Computed values

Within r2SCAN, an O atom (bonded to 3 In and 1 Zn at 2.10 to 2.20 Å) in amorphous oxide with a metal composition of In:Ga:Zn = 10:1:1 (defect-free, quenched sample 1) (remark: such values missed their lab check; a learned potential made the glass) is found to have a nuclear quadrupole coupling constant C_Q of ¹⁷O of -1.91 MHz and an asymmetry parameter of the nuclear quadrupole interaction of 0.66.
The oxygen–phosphorus complex (O_i–P_Si) in 4H-SiC [P63mc, No. 186] (4H polytype, charge 0, spin 1/2, on the hexagonal site of Si, about Cs symmetry, nucleus: C with 4 Si at 1.88 to 1.89 Å, 4.43 Å from the atom with the most spin, mean of 2 alike) was studied in PBEsol on HSE06 geometries (remark: this charge is never the stable one), where its ¹³C Fermi contact term a equals 20.7 MHz, its dipolar part of the ¹³C hyperfine interaction, (A∥ − A_iso)/2 equals 0.86 MHz and its Voronoi spin population of the atom equals 0.011 electrons.
Li on Sn's site in rutile SnO2 [P42/mnm] (charge -3) was studied in r2SCAN, where its Li self-force constant along the softest principal axis equals 2.2 eV/Å², its on-site force constant of Li along the intermediate principal axis equals 2.8 eV/Å² and its maximum principal value of the onsite force-constant tensor Φii of the lithium atom equals 4.1 eV/Å².
the gas-phase reaction Hf(OiPr)4 + H2S → Hf(OiPr)3(SH) + iPrOH was studied in transition-state theory on ωB97M(2)//PBE0-D3(BJ) (remark: not checked against measurements; the saddle lies below the separated products; the barrier from the reactants' complex may be much higher), where its log10 k_eff (s⁻¹) per molecule at 100 Pa co-reactant pressure and 200 °C equals -0.3, its log10 k_eff (s⁻¹) per molecule at 100 Pa co-reactant pressure and 300 °C equals -0.1 and its log10 k_eff (s⁻¹) per molecule at 100 Pa co-reactant pressure and 400 °C equals 0.1.